DFT results

Ce2CmO6 (P-3m1, no. 164)
functional: r²SCAN
density of electronic states at εF: 0.19 per eV per atom

Sr2Pd2Ga (Immm, no. 71)
functional: r²SCAN
density of electronic states at εF: 0.42 per eV per atom

Zr2SiP3 (P-4m2, no. 115)
functional: r²SCAN
density of electronic states at εF: 0.27 per eV per atom

TiVBi (I4/mmm)
functional: r²SCAN+rVV10
density of electronic states at εF: 0.72 per eV per atom

Rh2PtGe (Cmcm, no. 63)
functional: r²SCAN
density of electronic states at εF: 0.80 per eV per atom

NbMnB4 (Pbam, no. 55)
functional: r²SCAN
density of electronic states at εF: 0.31 per eV per atom

Ti3Ni2Cu3 (P-62m)
functional: r²SCAN
density of electronic states at εF: 0.52 per eV per atom

Ta6CrPt (I4/mmm)
functional: r²SCAN
density of electronic states at εF: 0.58 per eV per atom

Hf2ZrAl2 (P4/mbm)
functional: r²SCAN
density of electronic states at εF: 0.92 per eV per atom

Sr2Ca3Pt2 (C2/m, no. 12)
functional: r²SCAN
density of electronic states at εF: 0.37 per eV per atom

Sc6Al2C (Fm-3m)
functional: r²SCAN
density of electronic states at εF: 0.87 per eV per atom

YFe3Co2 (P6/mmm, no. 191)
functional: r²SCAN
density of electronic states at εF: 0.57 per eV per atom

Nb3O8 (Pmma, no. 51)
functional: r²SCAN
density of electronic states at εF: 0.22 per eV per atom

Pd3PtAl3Ge (R3, no. 146)
functional: r²SCAN
density of electronic states at εF: 0.22 per eV per atom

Sr2PdGe2 (C2/m, no. 12)
functional: r²SCAN
density of electronic states at εF: 0.51 per eV per atom

Sc6BiP2Se3 (C2/m)
functional: r²SCAN
density of electronic states at εF: 0.37 per eV per atom